How well do first-principles methods describe 4H-SiC?

Bulk modulus. Calculations give 222.3 GPa with PBEsol, 226.6 GPa with LDA, 207.1 GPa with SevenNet-0 (machine-learned potential), 212.9 GPa with PET-OMAD-S (machine-learned potential), 228 GPa with r2SCAN, 205.9 GPa with PET-MAD-S 1.6 (machine-learned potential), 230 GPa with r2SCAN+rVV10, 225.9 GPa with EDIP (force field), 233.2 GPa with HSE06, 212 GPa with PET-OMat-S (machine-learned potential), 203.8 GPa with GFN1-xTB (tight binding) and 212.9 GPa with PBE. Experiment gives 220 GPa (4H, 300 K).

Formation energy. Calculations give -0.316 eV/atom with r2SCANh, -0.328 eV/atom with PBE+D4, -0.273 eV/atom with PBEsol, -0.288 eV/atom with rev-vdW-DF2, -0.272 eV/atom with PBE, -0.321 eV/atom with MACE-MPA-0+D3(BJ) (machine-learned potential), -0.315 eV/atom with SevenNet-l3i5+D3(BJ) (machine-learned potential), -0.299 eV/atom with r2SCAN, -0.323 eV/atom with r2SCAN+rVV10, -0.275 eV/atom with MACE-MPA-0 (machine-learned potential), -0.313 eV/atom with PET-OMAD-S+D3(BJ) (machine-learned potential), -0.28 eV/atom with LDA, -0.31 eV/atom with PET-OMat-S+D3(BJ) (machine-learned potential) and -0.276 eV/atom with HSE06. Measurements give -66.6 kJ/mol, or -0.345 eV/atom (formation enthalpy, 4H).

Lattice constant c. Calculations give 10.12 Å with rev-vdW-DF2, 10.05 Å with HSE06, 10.08 Å with PBEsol, 10.07 Å with r2SCAN, 10.13 Å with PBE and 10.03 Å with LDA. Experiment gives 10.073 Å (4H).